Within PBEsol, tetragonal Ga3InZn4Ca2 (space group P-4m2, tetragonal) is found to have an average DOS within approximately ±0.4 eV of the Fermi level of 0.331 states/eV per atom.
FePt4Pd4 (space group I4/mmm) was studied in EAM (force field), where its bulk modulus B0 equals 266 GPa.
Within PBEsol, Ca6AuSb2 (space group P-62m) is found to have an elastic stiffness coefficient c44 of 29.71 GPa, a Poisson's ratio νH in the Hill approximation of 0.241, a vL (polycrystal) of 4.137 km/s, a transverse elastic wave velocity in the polycrystal of 2.417 km/s and a Debye temperature from elastic constants of 258.3 K.
Within HSE06, a neutral platinum-site vacancy in cubic AlCuPtIr (space group F-43m, cubic) (32-atom cell) is found to have an average DOS within approximately ±0.4 eV of the Fermi level of 0.273 states/eV per atom.